P4/mbm Hf3Ge2(110) on P6/mmm TaB2(10-12)
functional: r²SCAN+rVV10
work of separation: 4.14 J m⁻²
minimum atom–atom distance between film and substrate: 2.04 Å
junction contact potential: 0.21 eV

P-6m2 WN(10-10) on 4H SiC(10-10)
functional: r²SCAN+rVV10
minimum atom–atom distance between film and substrate: 1.77 Å
interfacial dipole energy: 0.11 eV

Ti₃Pd₅/ZnTe(001)
functional: r²SCAN with HSE06 band edges
remark: this method failed its lab check
Schottky barrier Φ_n: 1.19 eV
Schottky barrier Φ_p: 0.76 eV

crystalline PtRh–a-ZrO₂ interface, interfacial oxygen 7 nm⁻²
functional: DFT (r2SCAN)
remark: a learned potential made the glass; this method failed its lab check
effective metal work function: 6.420 eV

Cu₃Au(111) on top of wurtzite-type BeO(112̄0)
functional: r²SCAN+rVV10
remark: this method failed a lab check: a work of adhesion's change between two substrates
work of separation: 0.57 J m⁻²
work of adhesion (capped at twice the metal surface energy): 0.57 J m⁻²
equilibrium contact angle: 130 °

VZn₃/ZnO(0001̄)
functional: r²SCAN with HSE06 band edges
remark: this method failed its lab check
Schottky barrier Φ_n: 0.50 eV
Schottky barrier Φ_p: 2.00 eV

CuAu(101) on top of ZrO₂(210) (polar orthorhombic hafnia type)
functional: r²SCAN+rVV10 with HSE06 band edges
Schottky barrier Φ_n: 2.50 eV

Lu₂WO₆(100)/FeS₂(100)
functional: r²SCAN+rVV10 with HSE06 band edges
valence-band offset (Lu₂WO₆ minus FeS₂): -1.65 eV
conduction-band offset (Lu₂WO₆ minus FeS₂): 0.85 eV

a-Y₀.₇Lu₀.₃O₁.₅–GaN interface
functional: dielectric-dependent PBE0
remark: a learned potential made the glass
calculated E_g (insulator): 5.610 eV

Ni(111) on top of K2NiF4-type Sr₂TiO₄(001)
functional: r²SCAN+rVV10
remark: this method failed a lab check: a work of adhesion's change between two substrates
work of separation: 1.14 J m⁻²
work of adhesion (capped at twice the metal surface energy): 1.14 J m⁻²
equilibrium contact angle: 123 °

junction between Al₀.₀₆₂₅Ga₀.₉₃₇₅As₀.₁₈₇₅P₀.₈₁₂₅ and AlP₀.₆₈₇₅As₀.₃₁₂₅ on GaP(001)
functional: HSE06 + SOC
conduction-band offset (AlP0.6875As0.3125 minus Al0.0625Ga0.9375As0.1875P0.8125): -0.544 eV
valence-band offset (Al0.0625Ga0.9375As0.1875P0.8125 minus AlP0.6875As0.3125): 0.440 eV
calculated energy gap of Al₀.₀₆₂₅Ga₀.₉₃₇₅As₀.₁₈₇₅P₀.₈₁₂₅: 2.046 eV
calculated energy gap of AlP0.6875As0.3125: 1.942 eV

crystalline Ti₃Mo–a-Al₂O₃ interface, interfacial oxygen 2 nm⁻²
functional: DFT (r2SCAN)
remark: a learned potential made the glass
work function of the separated electrode: 4.130 eV
work of adhesion W_ad for rigid separation: 3.205 J m⁻²

a-Si₀.₉Al₀.₁O₁.₉₅–Si interface
functional: r²SCAN with hybrid band edges
remark: a learned potential made the glass; this method failed its lab check
electron barrier height: 3.134 eV
hole barrier height: 5.068 eV

Na/ZnSe(110)
functional: DFT (r2SCAN)
γ_int: -2.41 J m⁻²

R-3m KHoS2(10-14) on Fm-3m PbS(110)
functional: r²SCAN+rVV10
work of separation: 0.51 J m⁻²
minimum atom–atom distance between film and substrate: 2.84 Å
interfacial dipole energy: -0.41 eV

amorphous La0.7B0.3O1.5 on GaN
functional: DFT (r2SCAN)
remark: a learned potential made the glass
mass density of the insulator: 5.440 g cm⁻³
electronic dielectric constant of the gate insulator: 3.713